Computed values

solid Re(C9H18N)O3 (C9H18N has SMILES CC1(C)CCCC(C)(C)[N-]1), molecular crystal, space group Pnma, 4 formula units per primitive cell; rev-vdW-DF2 (remark: this method missed its lab check on differences between like compounds; this functional's sublimation energies depend on the pseudopotentials); static sublimation energy without vibrational contributions: 108.9 kJ mol⁻¹; enthalpy of sublimation at 298 K: 104.4 kJ mol⁻¹; ΔE (crystal → unrelaxed gas-phase molecules): 111.9 kJ mol⁻¹; energy of the gas-phase optimised molecule relative to the isolated molecule in its crystal conformation: -3.1 kJ mol⁻¹
sublimation Cu3(C5BrF6N2)3(s) → Cu3(C5BrF6N2)3(g) (C5BrF6N2 has SMILES FC(F)(F)c1n[n-]c(C(F)(F)F)c1Br), molecular crystal, space group P21/c, 8 formula units per primitive cell, an ordered model of a disordered crystal; r²SCAN+rVV10//rev-vdW-DF2 (remark: the same calculation in rev-vdW-DF2 missed its lab check on differences between like compounds); static sublimation energy without vibrational contributions: 218.5 kJ mol⁻¹; ΔH$_{sub}$(298 K) estimated as ΔE$_{static}$ − 2RT: 213.6 kJ mol⁻¹
solid Y(bipy)(C6H9O2)3 (C6H9O2 has SMILES CCC(=O)C=C(C)[O-]), molecular crystal, space group P21/c, 4 formula units per primitive cell, hypothetical packing copied from the Er analogue; r²SCAN+rVV10//rev-vdW-DF2 (remark: the same calculation in rev-vdW-DF2 missed its lab check on differences between like compounds); static sublimation energy without vibrational contributions: 225.2 kJ mol⁻¹; ΔH$_{sub}$(298 K) estimated as ΔE$_{static}$ − 2RT: 220.3 kJ mol⁻¹
solid Cr(C15H39N4Si3) (C15H39N4Si3 has SMILES C[Si](C)(C)[N-]CCN(CC[N-][Si](C)(C)C)CC[N-][Si](C)(C)C), molecular crystal, space group P21/c, 4 formula units per primitive cell; rev-vdW-DF2 (remark: this method missed its lab check on differences between like compounds; this functional's sublimation energies depend on the pseudopotentials); static sublimation energy without vibrational contributions: 118.7 kJ mol⁻¹; ΔH$_{sub}$(298 K) estimated as ΔE$_{static}$ − 2RT: 113.7 kJ mol⁻¹; ΔE (crystal → unrelaxed gas-phase molecules): 130.5 kJ mol⁻¹; energy of the gas-phase optimised molecule relative to the isolated molecule in its crystal conformation: -11.8 kJ mol⁻¹
sublimation 1/2 Ga2(C5H4N)2(Me)4(s) → GaC7H10N(g) (C5H4N has SMILES [c-]1ccccn1), molecular crystal, space group C2/c, 4 formula units per primitive cell, an ordered model of a disordered crystal; r²SCAN-D4//rev-vdW-DF2 (remark: the same calculation in rev-vdW-DF2 missed its lab check on differences between like compounds); static sublimation energy without vibrational contributions: 172.4 kJ mol⁻¹; enthalpy of sublimation at 298 K: 164.3 kJ mol⁻¹
solid Mn(hfac)2(C3H6O)2 (C3H6O has SMILES CC(C)=O), molecular crystal, space group Cc, an ordered model of a disordered crystal; rev-vdW-DF2 (remark: this method missed its lab check on differences between like compounds; this functional's sublimation energies depend on the pseudopotentials); static sublimation energy without vibrational contributions: 154.1 kJ mol⁻¹; enthalpy of sublimation at 298 K: 148.2 kJ mol⁻¹; ΔE (crystal → unrelaxed gas-phase molecules): 164.4 kJ mol⁻¹; energy of the gas-phase optimised molecule relative to the isolated molecule in its crystal conformation: -10.3 kJ mol⁻¹
solid Sc(C13H28N3)(C5H5)2 (C13H28N3 has SMILES CC(C)N=C([N-]C(C)C)N(C(C)C)C(C)C), molecular crystal, space group P21/c, 4 formula units per primitive cell, hypothetical packing copied from the Y analogue; r²SCAN+rVV10//rev-vdW-DF2 (remark: the same calculation in rev-vdW-DF2 missed its lab check on differences between like compounds); static sublimation energy without vibrational contributions: 147.1 kJ mol⁻¹; ΔH$_{sub}$(298 K) estimated as ΔE$_{static}$ − 2RT: 142.1 kJ mol⁻¹
Se$_{2}$Cl$_{2}$(cr), molecular crystal, space group P21/c, 4 formula units per primitive cell; rev-vdW-DF2 (remark: this method missed its lab check on differences between like compounds; the crystal's bond lengths may be wrong, to judge by measurements; this functional's sublimation energies depend on the pseudopotentials); static sublimation energy without vibrational contributions: 76.4 kJ mol⁻¹; enthalpy of sublimation at 298 K: 71.6 kJ mol⁻¹; ΔE (crystal → unrelaxed gas-phase molecules): 83.0 kJ mol⁻¹; energy of the gas-phase optimised molecule relative to the isolated molecule in its crystal conformation: -6.6 kJ mol⁻¹
sublimation of 2 MoSF$_{4}$(s) to Mo$_{2}$F$_{8}$S$_{2}$(g), chain structure, space group Pca21, 24 formula units per primitive cell; PBE0-D4//rev-vdW-DF2 (remark: the same calculation in rev-vdW-DF2 missed its lab check on differences between like compounds; the volume may be wrong, to judge by measurements); static sublimation energy without vibrational contributions: 104.3 kJ mol⁻¹; ΔH$_{sub}$(298 K) estimated as ΔE$_{static}$ − 2RT: 99.3 kJ mol⁻¹
solid Pd(C7H5O2)2 (C7H5O2 has SMILES O=c1cccccc1[O-]), molecular crystal, space group P21/c, 4 formula units per primitive cell; PBE0-D4//rev-vdW-DF2 (remark: the same calculation in rev-vdW-DF2 missed its lab check on differences between like compounds); static sublimation energy without vibrational contributions: 156.7 kJ mol⁻¹; enthalpy of sublimation at 298 K: 151.9 kJ mol⁻¹; D4 London dispersion contribution to the sublimation energy (no vibrations): 147.7 kJ mol⁻¹
solid Co(C12H28NSi2)2 (C12H28NSi2 has SMILES CC(C)(C)C(=C[Si](C)(C)C)[N-][Si](C)(C)C), molecular crystal, space group C2/c, 2 formula units per primitive cell; r²SCAN-D4//rev-vdW-DF2 (remark: the same calculation in rev-vdW-DF2 missed its lab check on differences between like compounds); static sublimation energy without vibrational contributions: 126.1 kJ mol⁻¹; ΔH$_{sub}$(298 K) estimated as ΔE$_{static}$ − 2RT: 121.2 kJ mol⁻¹; D4 London dispersion contribution to the sublimation energy (no vibrations): 97.9 kJ mol⁻¹
solid Al(C9H15O2)3 (C9H15O2 has SMILES CCCCC(C(C)=O)=C(C)[O-]), molecular crystal, space group P-1, 2 formula units per primitive cell, hypothetical packing copied from the Co analogue; PBE0-D4//rev-vdW-DF2 (remark: the same calculation in rev-vdW-DF2 missed its lab check on differences between like compounds); static sublimation energy without vibrational contributions: 167.0 kJ mol⁻¹; ΔH$_{sub}$(298 K) estimated as ΔE$_{static}$ − 2RT: 162.0 kJ mol⁻¹; D4 London dispersion contribution to the sublimation energy (no vibrations): 181.1 kJ mol⁻¹
solid Co(C12H15Si)(cod) (C12H15Si has SMILES C[Si](C)(C)[c-]1ccc2ccccc21), molecular crystal, space group Pbca, 8 formula units per primitive cell; r²SCAN-D4//rev-vdW-DF2 (remark: the same calculation in rev-vdW-DF2 missed its lab check on differences between like compounds); static sublimation energy without vibrational contributions: 110.9 kJ mol⁻¹; ΔH$_{sub}$(298 K) estimated as ΔE$_{static}$ − 2RT: 105.9 kJ mol⁻¹; D4 London dispersion contribution to the sublimation energy (no vibrations): 80.8 kJ mol⁻¹